Formula & Space group & System & Method & Remark & e²qQ/h of ⁷³Ge [MHz] & Asymmetry parameter η & Spin density integrated over the atom's Voronoi cell [electrons] \\
\hline
α-quartz GeO2 & P3121 & vacancy of O next to a vacancy of O, charge +1, spin 1/2, about C1 symmetry, nucleus: Ge with 4 O at 1.70 to 1.92 Å, part of the defect, 4.74 Å from the atom with the most spin & DFT-HSE06 & this charge is never the stable one & -64.9 & 0.07 & 0.000 \\